Calculated properties

Crystal & System & Theory & Remark & C-O bond length in the transition state (breaking bond) [angstrom] & Magnitude of the TS imaginary frequency with the slab atoms held fixed [cm⁻¹] & Bader charge on the adsorbate in the transition state (net) [e] & Zero-point energy correction to the forward activation energy [eV] \\
\hline
reaction CH3OH* → CH3* + OH* on Rh(211) precovered with 1.7 (MeCp) per nm² & surface cell area 1.78 nm² & rev-vdW-DF2 & the layer has a lower arrangement that the search missed; a lower path, on which other bonds change too, may exist & 2.00 & 575 & -0.25 & -0.13 \\